clean RuAl(110), surface Ru atom (bonded to 6 Al and 4 Ru, and to O and Ru of the adsorbate; 0.1 Å below the adsorbate-free surface's top heavy atom; one of 2 alike) beside reacted RuO4 (split into O2Ru (on Al and Ru) and 2 × O (on Al and Ru)), θ = 1.00 nm⁻²
functional: PBEsol ΔSCF on r2SCAN+rVV10 geometries
remark: its lab check passed, but had no case like this; its calibration, in a metal, may not carry over; other products may be lower
ruthenium 3d5/2 electron binding energy below the Fermi level after calibration against a single experimental peak: 279.01 eV

H at the fcc Cu Σ13 (510)[001] symmetric tilt boundary, lowest-energy interstitial site, one solute atom per 0.98 nm²
functional: r²SCAN
remark: this method missed its lab check
energy change on moving the solute from an interstitial site in bulk Cu to the segregation site: -0.29 eV

methylated a-SiO₂ (SiOCH model) with 2.8 Si-CH₃ and 1.4 OH per nm², reaction O-H* + Mo(cht)(CO)3 → O-Mo(CO)3(cht·H)* (Mo(cht)(CO)3 = tricarbonyl(cycloheptatriene)molybdenum), surface cell area 1.45 nm², p = 10 Pa
functional: transition-state theory on optB88-vdW//r2SCAN+rVV10
remark: r2SCAN+rVV10 missed its lab check on sticking probabilities; a lower path may exist; a structure isn't fully relaxed; one patch of a glass that a learned potential made; the slab may have a lower form
Arrhenius activation energy referenced to the adsorbed state at 250 °C: 0.76 eV
log10 of the surface reaction rate constant relative to the adsorbed state, k in s⁻¹, T = 250 °C: 4.6
log10 of the rate constant of the reverse reaction in s⁻¹ at 250 °C: 6.9
lg(rf / s⁻¹) per site, reverse reaction excluded, T = 250 °C: -1.3

gaseous BN⁺, cation of: boron mononitride
functional: ωB97M-V//ωB97X-D3(BJ)
GS spin multiplicity: 4

diamond-cubic Ge in Fd-3m, vacancy of Ge, net spin 1 μB at charge -3 and 0 μB at charge -4
functional: HISS
remark: such values missed their lab check
free-to-bound emission linewidth at 0 K (hole capture in charge state -4): 0.06 eV

amorphous HfO₂ with 6.7×10¹⁴ OH/cm², tetrakis(dimethylamido)hafnium adsorbed on a full inhibitor layer of iodoethane (bound by EtI → C2H5* + I*; 1.7 per nm²), lateral cell area: 1.19 nm²
functional: r2SCAN+rVV10
remark: not checked against measurements; crowded by its periodic images; includes a rearrangement of the surface; one patch of a glass that a learned potential made
adsorption energy for molecular (undissociated) adsorption, negative if favorable: -0.97 eV

non-crystalline Ga₂O₃, O atom (bonded to 3 Ga at 1.92 to 1.94 Å), defect-free, melt-quenched sample 1
functional: LAK on r2SCAN geometries
remark: such values missed their lab check; a learned potential made the glass
¹⁷O quadrupolar coupling constant C_Q: 5.53 MHz

amorphous In-Ga-Zn oxide (In:Ga:Zn = 4:1:1), In atom (bonded to 5 O at 2.09 to 2.24 Å), defect-free, quenched sample 4
functional: r²SCAN
remark: such values missed their lab check, which had only other elements; a learned potential made the glass
¹¹⁵In nuclear quadrupole coupling constant (C_Q): 184 MHz
EFG asymmetry parameter η: 0.38

monoclinic YAl₃N₄ (yttrium aluminum nitride) in Cm, aluminum-site iron (FeAl), ordered-alloy cell, site 2a, N coordination number 4, mean interatomic distance to these N atoms 1.96 Å
functional: r²SCAN
nearest-neighbour Fe–N distance, charge state 0: 1.98 Å
Fe off-site displacement, q = 0: 0.01 Å
nearest-neighbour Fe–N distance, charge state -1: 1.97 Å
Fe off-site displacement, q = -1: 0.48 Å

cubic zinc-blende Al₀.₆₇Sc₀.₃₃N with 33.3% of the cations substituted by Ga, zero external stress, random alloy modelled by one Sc₁₆Al₁₆Ga₁₆N₄₈ SQS
functional: r2SCAN+rVV10
mean net Bader charge of Ga: 1.61 e
mean net Bader charge of Sc: 1.87 e
mean net Bader charge of Al: 2.48 e
mean net Bader charge of N: -1.99 e

gaseous Ru(CO)4(NMe3), name: tetracarbonyl(trimethylamine)ruthenium
functional: ωB97X-D3(BJ)
minimum center–ligand bond length r(Ru–C): 1.879 Å
largest Ru–C separation between centre and ligand: 1.940 Å
r(Ru-N): 2.241 Å
smallest angle subtended at ruthenium by two bonded carbon atoms: 90 °
maximum C–Ru–C valence angle: 120 °
min ∠C-Ru-N: 90 °

amorphous InGaZnO4 (cooled at 270 K/ps), O atom (neighbours Ga at 1.85 Å (which has 3 O), Zn at 1.94 Å (4 O), In at 2.19 Å (6 O), Zn at 2.34 Å (4 O); 2.92 Å from the defect) at an O vacancy (charge +1; the missing O was bonded to 2 Ga and 1 Zn; nearest metals Ga at 1.8 Å, Ga at 2.0 Å, Zn at 2.5 Å, Zn at 3.1 Å and In at 3.3 Å)
functional: HSE06 on r2SCAN geometries
remark: not checked against measurements; a learned potential made the glass; this form is never the stable one in HSE06
contact hyperfine parameter for O-17: -23.1 MHz
¹⁷O HFC tensor principal value of least magnitude: -16.0 MHz
intermediate-magnitude principal component of the oxygen-17 hyperfine interaction: -16.2 MHz
¹⁷O hyperfine principal value (largest in magnitude): -37.3 MHz

Hf₀.₅Zr₀.₅O₂:Ce (6.25 cat%) in the monoclinic P21/c phase, on a (111) polar-phase template at +3% epitaxial strain, in its own energetically favored orientation, one Hf₁₅Zr₁₅Ce₂O₆₄ quasirandom configuration
functional: r2SCAN+rVV10
effective number of nearest neighbors of O: 3.4
mean O bond length: 2.143 Å

gas-phase reaction TiMeCl3 → TiCl3 + Me
functional: a collision-limit estimate on ωB97M(2)//PBE0-D3(BJ)
remark: not checked against measurements
log₁₀ of the upper-bound high-pressure-limit rate coefficient in s⁻¹ at 200 °C: -6.7
log₁₀ of the upper-bound high-pressure-limit rate coefficient in s⁻¹ at 300 °C: -2.5
log₁₀ of the upper-bound high-pressure-limit rate coefficient in s⁻¹ at 400 °C: 0.5

bare Ru(0001), H2O adsorbed on a full inhibitor layer of acetylacetone (enol) (bound by Hacac → C5H7O2* + ½ H2; 2.5 per nm²), 1.57 nm² cell
functional: r2SCAN+rVV10
minimum O(molecule)–Ru(surface) distance: 2.22 Å
minimum H(molecule)–O(surface) distance: 1.61 Å
minimum O(molecule)–H(surface) distance: 2.15 Å
relative lengthening of the molecule's most elongated O-H bond upon adsorption: 4 %
Q_Bader(adsorbate): 0.05 e

perovskite SrTiO₃ with 4 Sr replaced by Ba in a supercell of 8 formula units, one quasi-random cell, (001) film at -1% biaxial strain, space group P42mc, pseudocubic axes a ≤ b
functional: PBEsol on r2SCAN+rVV10 geometries
remark: not checked against measurements; for one orientation of the dopants
average Born effective charge of Sr along the a axis: 2.57 e
average Z*bb(Sr): 2.57 e
average Born effective charge of Sr along the c axis: 2.62 e
average Born effective charge of Ba along the a axis: 2.74 e
average Z*bb(Ba): 2.74 e
average Born effective charge of Ba along the c axis: 2.84 e

Ruddlesden-Popper Sr₃Ti₂O₇ with 1 Sr replaced by La and 1 Ti replaced by Sc per 2 formula units, lowest arrangement found, stress-free, space group P1, the ideal Ruddlesden-Popper cell's axes a ≤ b, single domain at 0 K and fixed strain
functional: r2SCAN+rVV10 with PBEsol's Born charges and ε∞
remark: this method missed its lab check; the cell is polar, so this may be a frozen ferroelectric's response
lowest eigenvalue of ε(0): 23.8
intermediate principal static relative permittivity: 58.3
static dielectric constant εs (largest principal component): 92.5

gaseous Nb(NH2)3, name: triamidoniobium
functional: ωB97M-V//ωB97X-D3(BJ)
GS spin multiplicity: 3

lone tantalum atom on a free-standing one-layer 1H-WS₂ membrane with a top-side S vacancy dimer, adsorbed from below
functional: r2SCAN+rVV10
remark: this method missed its lab check
height above the mid-plane of the sheet: -2.26 Å

Ti in P63/mmc, open step along [1-100] on the (0001) surface, unreconstructed, one layer high, from the vicinal (11-24) surface with terraces 2.9 Å wide, mean of two alternating steps
functional: LDA on rescaled PBEsol geometries
remark: the same calculation in r2SCAN+rVV10 missed its lab check
step energy per repeat unit along the edge: 705 meV
step energy per unit length: 142.1 meV/Å

amorphous indium zinc oxide with an atomic In:Zn ratio of 1:3, O atom (bonded to 2 In and 2 Zn; 3.39 Å from the defect) at an O vacancy holding one H (charge -1; as H on metal; the missing O was bonded to 4 Zn; nearest metals Zn at 1.3 Å, Zn at 1.7 Å, Zn at 1.7 Å, Zn at 2.8 Å and In at 3.3 Å)
functional: r²SCAN
remark: such values missed their lab check; a learned potential made the glass; it may ionize in a larger cell; metals trap two of the electrons, and in HSE06 such forms are almost never as stable as charge +1; includes a lasting rearrangement of the glass
¹⁷O quadrupolar coupling constant C_Q: -1.38 MHz
EFG asymmetry parameter η: 0.59

Si–N bond scission by N(CH₃)₄⁺/OH⁻ in water for the SiF₃-N(SiH₃)₂ cluster model of silicon nitride, 3 more waters included explicitly, 1 mol dm⁻³ etchant with its components already associated, proceeds associatively
functional: LC-ωPBE-D3(BJ)/SMD//B3LYP-D4
remark: this method missed its lab check; ωB97M-V's Si-N barriers are far below those from measured etch rates
ΔG‡(25 °C, largest rise from reactants or any earlier minimum): 82.9 kJ/mol
log10(k_Eyring/s⁻¹) per bond at 25 °C with 1 mol/L pre-associated etchant: -1.7

[Ru(C₆H₅O₃)(H₂O)₄]²⁺(aq), octahedral, doublet, ligand bound by 1 carbonyl O and 1 phenolic O; ligand, in any protonation state: maltolate
functional: B3LYP-D4/C-PCM with no outer waters
bond length from Ru to the ligand's phenolic O: 1.948 Å
bond length from Ru to the ligand's carbonyl O: 2.044 Å
shortest Ru–Ow bond distance: 2.057 Å
maximum Ru–O(water) bond length: 2.123 Å

an O vacancy with added H near the interface of amorphous Al2O3 on amorphous InGa3Zn2O8, 0.8 Å into the amorphous InGa3Zn2O8 from interface 2
functional: TASK
remark: one site in one model; a metastable level in HSE06; the glass itself may hold the carrier; the passivant doesn't stay bonded at the defect; includes a wider rearrangement of the stack; the same calculation in HSE06 missed its lab check
defect level (+2/+1) above EV of a-InGa₃Zn₂O₈: 0.58 eV

α-Al₂O₃ (0001), clean surface, etch step *AlF + HF(g) → *AlF-F + H (on 1 O) (HF splitting its H-F bond; once the site has reacted with 1 HF), lateral cell area of 1.37 nm²
functional: r2SCAN+rVV10
new aluminum–fluorine bond length in the product: 1.73 Å

polar orthorhombic (Pca21) ZrO2 with Gd on 3.12% of the cation sites, Sc on 3.12% of the cation sites and compensating vacancies on 1.56% of the O sites, stress-free, one quasi-random Zr30GdScO63 cell, uniform polarization reversal through the tetragonal structure
functional: r2SCAN+rVV10
mean anion travel with respect to the cation sublattice: 0.541 Å
effective anion charge averaged over the switching path: -1.97 e

dissociative electron ionisation of isolated Ni(C₂H₄)(CO) (products: Ni(CO), C₂H₄⁺, 2 e⁻)
functional: B2GP-PLYP-D3(BJ)//ωB97X-D3(BJ)
remark: not checked against measurements
thermochemical onset at 0 K: 12.07 eV

Ta(NtBu)(NEt2)3 adsorbed on Si(111), with one H on each top Si atom, undissociated, 0.65 molecules/nm²
functional: RPBE-D3//r2SCAN+rVV10
remark: not checked against measurements
binding energy to the surface (negative if bound): -0.73 eV

layered hexagonal (held flat) AlN with B on 8.33% of the cation sites, clamped to the wurtzite phase's (0001) plane at -3% biaxial strain, one quasi-random Al44B4N48 cell
functional: LDA
remark: not checked against measurements
energy referenced to the wurtzite film: 591.8 meV per formula unit

reaction Ta(N(CH3)2)* + H* → Ta* + HN(CH3)2* on N-terminated ε-TaN(10-11)
functional: RPBE//rev-vdW-DF2
remark: this method puts whole depositions too far uphill
reaction energy E_rxn, non-interacting separate adsorbates: 1.52 eV

glassy HfSiO₄, one Ne atom, in the ring of 4 Hf, 2 Si and 6 O forming one cell's limiting constriction, whose centre lies 1.99 Å from the nearest atom of the undistorted network, shortest contact 2.41 Å for Ne···O
functional: r2SCAN on r2SCAN+rVV10 geometries
remark: not checked against measurements; a learned potential made the glass
activation energy for permeation, from the gas phase to the top of the easiest path through the glass: 0.57 eV
ETS − E_min for diffusion (TS: highest point of the easiest path through the glass, min: lowest-energy site): 0.65 eV

(001)-oriented polar orthorhombic HfO₂ (space group Pca2_1) between short-circuited vanadium-terminated VN(111) electrodes, 8-cation-layer film, NaCl-type VN coherently strained to it, single domain, atomically abrupt interfaces, cubic fluorite as the polarization reference
functional: PBEsol with a finer k-mesh on r2SCAN+rVV10 geometries
remark: the same calculation in r2SCAN+rVV10 missed its lab check; includes any change in the interface's bonding
ΔφBn on switching P from pointing toward the electrode to pointing away from it: -0.31 eV